Computed values

According to AM05, a tantalum atom occupying an aluminum lattice site (Ta_Al) in AlSb (substituted fraction x = 1/27) has a net spin magnetisation per cell of 2 Bohr magnetons and a highest spin moment of any atom of 1.578 Bohr magnetons.
According to PBEsol, an arsenic atom occupying a sulfur lattice site (As_S) in CoRh2S4 (Fd-3m, #227) (6.25% As-doped) has a density of states within about 0.4 eV of the Fermi energy of 0.537 states/eV per atom.
At the r2SCAN+rVV10+SOC level, a neutral lithium-site vacancy (V_Li) in LiRhGa2 (Fm-3m, #225) (64-atom host supercell, chemical potentials taken from the elemental phases) (remark: doubtful) shows an E_form of 0.66 eV.
According to HSE06, Cl substituting for Br (next to 2 K, 3 Rb and 1 Tl) in Rb2KTlBr4 (P2/m) (1 in 16) has a computed maximum bandgap in the neighbourhood of the Fermi energy of 4.657 eV and a computed ε(lowest unoccupied) − ε(highest occupied) of 4.657 eV.
At the LDA level, a neutral H interstitial in Al3PAs2 (I-4m2) (30-atom cell) (remark: doubtful) shows a net spin magnetisation per cell of 0.407 Bohr magnetons and a highest spin moment of any atom of 0.124 Bohr magnetons.
According to PBEsol, a (010)-oriented surface of ScAgF4 (P21/c, #14) (5.2 Å thick layer) has a CBM depth below vacuum of 3.43 eV.
According to HSE06, the (11-20) surface of InGa3P3Sb (P3m1) (8.1 Å film) has a CBM depth below vacuum of 3.57 eV.
According to BEEF-vdW, HfAu4Hg (C2/m) (remark: doubtful: it relaxed to a cell whose proportions differ from the given one's by over 8%) has an E_form of -0.19 eV/atom.
According to HSE06, Na2LiBa3SbBi2 (Amm2) has an E_form of -0.96 eV/atom.
At the HSE06 level, Ni2CuBi4 (P21/m, #11) shows a density of states within about 0.4 eV of the Fermi energy of 0.291 states/eV per atom.
According to LDA, a (010)-oriented surface of Ni6GaAl5 (Cmmm, #65) (18.3 Å thick layer) (remark: doubtful: it includes the strain energy of another functional's geometry) has a surface formation energy of 1.96 J m-2.
According to r2SCAN+SOC, Ti4Ru2Ir (P-1, #2) (remark: doubtful: it includes the strain energy of another functional's geometry) has an E_form of -0.79 eV/atom.
According to HSE06, a neutral gold-site vacancy (V_Au) (site 2 of 3) in TaAu5 (P4/mmm, #123) (24-atom cell, Au-rich growth conditions) (remark: doubtful: it includes the strain energy of another functional's geometry) has an E_form of 0.79 eV.
At the HSE06 level, a two-dimensional structure of Zr2VS4Te2 shows a density of states within about 0.4 eV of the Fermi energy of 0.179 states/eV per atom, a spin polarization near E_F of 35.73 % and a highest spin moment of any atom of 1.739 Bohr magnetons.
At the PBEsol level, MgZn2Al3Sb3Te3 (Cm, #8) shows a volume of 29.5 A^3/atom.
At the HSE06 level, La2Si2O7 (C2/m, #12) shows a computed maximum bandgap in the neighbourhood of the Fermi energy of 6.272 eV and a computed ε(lowest unoccupied) − ε(highest occupied) of 6.272 eV.
At the PET-OMAD-S (machine-learned potential) level, PdPt2Pb7 (Fmm2) shows a polycrystalline shear modulus in the Voigt-Reuss-Hill approximation of 11.75 GPa, an isotropic Young's modulus in the Voigt–Reuss–Hill (VRH) scheme of 33.34 GPa, a Γ-point frequency of the computational cell's topmost phonon branch of 127.0 cm^-1, a polycrystalline Poisson's ratio ν (Hill average) of 0.419, a polycrystalline P-wave velocity of 2.541 km/s and an isotropic aggregate V_S of 0.949 km/s.
At the r²SCAN level, a (110)-oriented surface of TiCrIrZn (F-43m, #216) (6.4 Å thick layer) (remark: doubtful) shows a density of states within about 0.2 eV of the Fermi energy of 0.574 states/eV per atom, a spin polarization near E_F of -2.45 % and a highest spin moment of any atom of 3.670 Bohr magnetons.
At the LDA level, Mg2Ag4Ga2OF13 (Pm, #6) (intermediate pair) shows a computed maximum bandgap in the neighbourhood of the Fermi energy of 0.850 eV and a computed ε(lowest unoccupied) − ε(highest occupied) of 0.074 eV.
According to SOGGA, BaMgCu2 (P63/mmc, #194) (remark: doubtful: it includes the strain energy of another functional's geometry) has an E_form of 0.03 eV/atom.
According to r2SCAN+D3(BJ)-ATM, a (100)-oriented surface of La3Cu2Sn2 (Immm, #71) (6.6 Å thick layer) has a density of states within about 0.2 eV of the Fermi energy of 0.926 states/eV per atom and a highest spin moment of any atom of 0.382 Bohr magnetons.
At the HSE06 level, Hf5ZrZn2O2 (Amm2) shows a volume of 16.4 A^3/atom.
At the HSE06 level, a sheet of GeSe shows a computed maximum bandgap in the neighbourhood of the Fermi energy of 3.013 eV and a computed ε(lowest unoccupied) − ε(highest occupied) of 3.013 eV.
At the r²SCAN level, a neutral aluminum-on-copper antisite (Al_Cu) (7-fold site) in ScCu9Al2 (C2/m, #12) (calculated in a cell of 36 atoms) shows a density of states within about 0.4 eV of the Fermi energy of 0.427 states/eV per atom.
According to PBEsol, Hf4CoP (P4/mcc, #124) has an E_form of -0.67 eV/atom.
According to r²SCAN, a gallium atom occupying a silicon lattice site (Ga_Si) (next to 2 Nb, 9 Si and 3 Ta) in TaNb2Si6 (C222, #21) (substituted fraction x = 1/24) has a density of states within about 0.4 eV of the Fermi energy of 0.294 states/eV per atom.
According to HSE06, the (10-11) surface of GaSiO3 (P-31m) (10.1 Å film) has a VBM depth below vacuum of 7.84 eV.
According to PBEsol, a neutral Mn-on-Cr antisite in CrMn2Al (P4/mmm) (32-atom cell, from the pure elements) (remark: doubtful) has an E_form of 0.17 eV.
According to HSE06, a (100)-oriented surface of CoPtNi2 (I4/mmm, #139) (9.0 Å thick layer) (remark: doubtful: it includes the strain energy of another functional's geometry) has a surface formation energy of 1.62 J m-2.
At the r2SCAN+SOC level, neutral hydrogen in an interstitial position (H_i) in Ba3Pd4Au4 (I-42m, #121) (calculated in a cell of 33 atoms) shows a density of states within about 0.4 eV of the Fermi energy of 0.210 states/eV per atom.
At the r²SCAN level, neutral neon in an interstitial position (Ne_i) in K2ScTlBr6 (R3, #146) (calculated in a cell of 30 atoms) (remark: doubtful: the cells may differ in a second way, such as a distortion that only some of them made, so their differences needn't come from the stated change) shows a computed maximum bandgap in the neighbourhood of the Fermi energy of 3.124 eV and a computed ε(lowest unoccupied) − ε(highest occupied) of 3.124 eV.
According to PBEsol+SOC, SmOBr (P4/nmm, #129) has a density of states within about 0.2 eV of the Fermi energy of 2.266 states/eV per atom, a highest spin moment of any atom of 4.986 Bohr magnetons and a magnitude of the largest atomic orbital magnetic moment of 2.258 Bohr magnetons.